## bare W(110), ordered monolayer of the sulfonic acid C4H10O3S (R-SO3H → RSO3* + ½ H2, R = butyl), 3.54 molecules per nm², 1 per cell
BEEF-vdW on rev-vdW-DF2 geometries results
remark: this kind of calculation missed its lab check; such changes were mostly too negative
WF shift vs. uncoated substrate: -2.92 eV

## pristine Cu(111), ordered monolayer of the sulfonic acid C6H6O3S (R-SO3H → RSO3* + ½ H2, R = phenyl), 3.64 molecules/nm², 1 per cell
optB88-vdW on rev-vdW-DF2 geometries results
remark: this kind of calculation missed its lab check; such changes were mostly too negative; noisy by about 0.05 eV
WF shift vs. uncoated substrate: -0.62 eV

## pristine Mo(110), ordered monolayer of the phosphonic acid C4H11O3P (R-PO(OH)2 → RPO3* + H2, R = butyl), 3.58 molecules/nm², 1 per cell
BEEF-vdW on rev-vdW-DF2 geometries results
remark: this kind of calculation missed its lab check; such changes were mostly too negative
WF shift vs. uncoated substrate: -1.67 eV

## adsorbate-free TiN(100), ordered monolayer of the phosphonic acid C18H39O3P (R-PO(OH)2 → RPO3* + H2, R = octadecyl), 3.74 molecules/nm², 1 per cell
BEEF-vdW on rev-vdW-DF2 geometries results
remark: this kind of calculation missed its lab check; such changes were mostly too negative
WF shift vs. uncoated substrate: 0.80 eV

## bare m-HfO₂(1̄11) surface, ordered monolayer of the amine C8H19N (R-NH2 → RNH2*, R = octyl), 4.58 molecules/nm², 2 per cell
r2SCAN+rVV10 on rev-vdW-DF2 geometries results
remark: this kind of calculation missed its lab check; such changes were mostly too negative
work function change upon coating (vacuum level shift, no band bending): -2.74 eV

## adsorbate-free Cu₂O(111), ordered monolayer of the carboxylic acid C5H10O2 (R-COOH → RCOO* + H*, R = butyl, H* on a surface anion), 3.23 molecules/nm², 1 per cell
r2SCAN+rVV10 on rev-vdW-DF2 geometries results
remark: this kind of calculation missed its lab check; such changes were mostly too negative; a non-stoichiometric surface may be more stable; includes a rearrangement of the surface
work function change upon coating (vacuum level shift, no band bending): -0.77 eV

## bare (101) surface of anatase TiO₂, ordered monolayer of the sulfonic acid C12H26O3S (R-SO3H → RSO3* + H*, R = dodecyl, H* on a surface anion), 2.58 molecules/nm², 1 per cell
BEEF-vdW on rev-vdW-DF2 geometries results
remark: this kind of calculation missed its lab check; such changes were mostly too negative
work function change upon coating (vacuum level shift, no band bending): -0.08 eV

## pristine Ta(110), ordered monolayer of the carboxylic acid C5H10O2 (R-COOH → RCOO* + ½ H2, R = butyl), 4.35 molecules/nm², 1 per cell
r2SCAN+rVV10 on rev-vdW-DF2 geometries results
remark: this kind of calculation missed its lab check; such changes were mostly too negative; a carboxylate has bent over, and binds through its carbon too
WF shift vs. uncoated substrate: -1.80 eV

## surface-hydroxylated alpha-Al₂O₃(0001) with bridged OH groups at an areal density of 15.3 nm⁻², ordered monolayer of the silanetriol C11H26O3Si (O-H* + R-Si(OH)3 → O-Si(OH)2R* + H2O, R = undecyl), 3.41 molecules/nm², 2 per cell
BEEF-vdW on rev-vdW-DF2 geometries results
remark: this kind of calculation missed its lab check; such changes were mostly too negative; the silanes aren't cross-linked
work function change upon coating (vacuum level shift, no band bending): 1.50 eV

## bare monoclinic WO3(001), ordered monolayer of the thiol C12H10S (R-SH → RS* + H*, R = biphenyl-4-yl, H* on a surface anion), 3.69 molecules per nm², 2 per cell
BEEF-vdW on rev-vdW-DF2 geometries results
remark: this kind of calculation missed its lab check; such changes were mostly too negative; protons moved, so the layer isn't quite the equation's product
work function change upon coating (vacuum level shift, no band bending): -1.96 eV

## bare Ru(0001), ordered monolayer of the sulfonic acid C12H26O3S (R-SO3H → RSO3* + ½ H2, R = dodecyl), 3.17 molecules per nm², 1 per cell
optB88-vdW on rev-vdW-DF2 geometries results
remark: this kind of calculation missed its lab check; such changes were mostly too negative; noisy by about 0.05 eV
WF shift vs. uncoated substrate: -2.45 eV